Ho$_{4}$SiTe$_{3}$ (Cmmm), (201) face by RPBE -> N adsorption energy (RPBE) -0.81 eV
Ir$_{5}$La$_{2}$B$_{4}$ (Fmmm), (010) face by RPBE -> N adsorption energy (RPBE) -1.47 eV
Ti$_{4}$CN$_{3}$ (R$\bar{3}$m), (01$\bar{1}$8) face by RPBE -> N adsorption energy (RPBE) 0.19 eV
Al$_{2}$CoTa$_{3}$C (Fd$\bar{3}$m), (111) face by RPBE -> N adsorption energy (RPBE) -2.08 eV
La3Ni3Si7 (Amm2), (115) surface by RPBE -> N adsorption energy (RPBE) -0.75 eV
InMgGd (P$\bar{6}$2m), (11$\bar{2}$1) face by RPBE -> N adsorption energy (RPBE) -1.55 eV
Sn$_{4}$Ga$_{2}$Mn$_{6}$Hf (P6/mmm), (0001) face by RPBE -> N adsorption energy (RPBE) -0.51 eV
orthorhombic Pr3CuSi2 (101) (Pnma) by RPBE -> N adsorption energy (RPBE) -1.77 eV
Zr3Mn4Ge4 (Immm), (121) surface by RPBE -> N adsorption energy (RPBE) -1.40 eV
SnGaV$_{6}$ (Pm$\bar{3}$), (100) face by RPBE -> N adsorption energy (RPBE) -2.32 eV
AlZr$_{4}$Si (I422) by RPBE -> N adsorption energy (RPBE) -2.43 eV
In$_{2}$ZnAs$_{2}$Se (Imm2), (100) face by RPBE -> N adsorption energy (RPBE) 2.01 eV
CrHfSi (Pnma), (210) face by RPBE -> N adsorption energy (RPBE) -1.75 eV
Zr4In2N (I41/amd), (001) surface by RPBE -> N adsorption energy (RPBE) -1.34 eV
GaTi$_{6}$Si (P$\bar{6}$m2) by RPBE (remark: −3.58 eV on another face) -> N adsorption energy (RPBE) -2.55 eV
Al$_{3}$ZrSc$_{12}$ (P$\bar{6}$m2), (10$\bar{1}$1) face by RPBE -> N adsorption energy (RPBE) -3.32 eV